Computed values

cubic SrZrO3 (space group Pm-3m), at 5 GPa, started as Pmmm by LDA (remark: doubtful: it includes the strain energy of another functional's geometry) → relative enthalpy ΔH vs. the Pm-3m polymorph -0.02 meV/atom